Simulation summary

tetragonal SrCoRuGe₂ [I-4m2, #119], (100) slab, 4.1 Å thick film by PBEsol (remark: doubtful: this method may have relaxed the cell to another structure than the given one) -> surface energy 1.5 J m-2
SrCaYAgSe4 [P2/m] by r²SCAN -> aggregate shear-wave velocity VS 2.326 km/s, Debye temperature from elastic wave velocities 259.6 K
orthorhombic ordered Al₀.₂₅In₀.₇₅N [Amm2, #38] by r²SCAN -> aggregate shear-wave velocity VS 3.099 km/s, Debye temperature from elastic wave velocities 420.9 K
rhombohedral ordered ZnS₀.₅Te₀.₅ [R3m, #160] by WC -> volume per atom 24 Å³/atom
hexagonal Ca₃InO [P6₃/mmc, #194], (11-20) slab, 13.7 Å thick film by HSE06 -> work function 3.4 eV
tetragonal Cu₂MnGeS₄ [I-42m, #121], Cd-on-Cu substitution (Cd(Cu)), substituted fraction x = 1/8 by HSE06 (remark: doubtful: it includes the strain energy of another functional's geometry) -> substitutional energy 1.1 eV
HRhS2 [Pmn21] by MACE-MPA-0+D3(BJ) (machine-learned potential) (remark: without LO-TO splitting) -> highest optical phonon frequency at Γ 2451 cm^-1
TaW3SSe7 [Cm] by GFN1-xTB (tight binding) -> DOS within ~0.4 eV of EF 0.350 states/eV per atom
monoclinic Y₂BiCu₃O₆ [C2/m, #12] by HSE06 -> density ρ 5.871 g/cc, average nearest-neighbor distance ⟨dNN⟩ 1.948 Å, lattice parameter along the a axis 6.182 Å, unit-cell parameter b 10.71 Å, c-axis lattice parameter 6.114 Å, conventional unit-cell parameter β 109.7 degrees
rhombohedral In₃GaP₂Sb₂ [R3m, #160], (11-20) slab, 4.3 Å thick film by LDA -> VBM depth below vacuum 5.3 eV
monoclinic IrP₂ (iridium diphosphide) [P2₁/c, #14] by PBEsol -> strong-absorption onset (α = 10 μm⁻¹) 1.848 eV, reflectance at 589 nm 43.17 %, index of refraction n for 589 nm light 4.696, extinction coefficient k at 589 nm 0.781, index of refraction n for 193 nm light 2.022, extinction coefficient k at 193 nm 2.607
monoclinic Ga₆NP₂As₃ [C2, #5], neutral interstitial H atom (Hᵢ), 36-atom simulation cell by r²SCAN -> computed largest energy gap near the Fermi level 0.854 eV, computed E_LUMO − E_HOMO 0.000 eV
tetragonal InAl₄PSb₄ [I-4, #82], (100) slab, 19.2 Å thick film by HSEsol -> computed Eg^dir 1.146 eV
rutile vanadium(IV) oxide, C-on-O substitution (C(O)), substituted fraction x = 1/16 by BEEF-vdW -> DOS within ~0.4 eV of EF 0.424 states/eV per atom, spin polarization near the Fermi level 82.80 %, total spin moment ms of the cell 6 Bohr magnetons, highest spin magnetic moment among all atomic sites 1.203 Bohr magnetons
monoclinic ordered AlP₀.₂Sb₀.₈ [Cm, #8], S-on-P substitution (S(P)), substituted fraction x = 1/5 by LDA (remark: doubtful: it includes the strain energy of another functional's geometry) -> substitutional energy 0.0 eV
Ti2Ni2Ga [P4/mbm], (100) surface, 10.0 Å film by LDA (remark: doubtful: it includes the strain energy of another functional's geometry) -> surface energy 2.6 J m-2